According to DFT-HSE06, Ca3Ga3Ge2Mn in P-62m has a net magnetic moment μ of 0.43 μB/atom.
At the DFT-r2SCAN level, the (100) surface of Cs2MnO4Rb in Imm2 (15.7 Å film) shows a net magnetic moment μ of 0.25 μB/atom.
At the DFT-r2SCAN level, the (100) surface of Cr2MnO8Te in Cmmm (9.5 Å film) (remark: not the ground state) shows a net magnetic moment μ of 0.64 μB/atom.
According to DFT-r2SCAN, a (100) film of Fe5Pt5Pd2 (about 12 Å thick (on the ordered crystal's own axes), with Mn for the outermost Fe) has a net magnetic moment μ of 1.62 μB/atom.
According to DFT-r2SCAN, TaMnGe in P-62m has a net magnetic moment μ of 0.99 μB/atom.
At the DFT-PBEsol level, the (100) surface of VCrFe in P4/nmm (5.7 Å film) (remark: doubtful) shows a net magnetic moment μ of 0.80 μB/atom.
At the DFT-r2SCAN level, a film, in (110) orientation, of AlMnPt2 (about 12 Å thick, with Zn for the outermost Al) shows a net magnetic moment μ of 1.12 μB/atom.
At the PBEsol+SOC level, CGa2Ti6 in Fm-3m shows a net magnetic moment μ of 0.22 μB/atom.
According to DFT-r2SCAN, the (110) surface of CoNiPt2 in P4/mmm (7.5 Å film) has a net magnetic moment μ of 0.94 μB/atom.
At the DFT-HSE06 level, the (101) surface of Fe2Pt3Ni in P4/mmm (10.4 Å film) shows a net magnetic moment μ of 1.52 μB/atom.
At the DFT-HSE06 level, the (100) surface of Ba2FeO6Sr in I4/m (5.9 Å film) shows a net magnetic moment μ of 0.20 μB/atom.
According to mBEEF, MnAlTe4 in P2/m has a net magnetic moment μ of 0.45 μB/atom.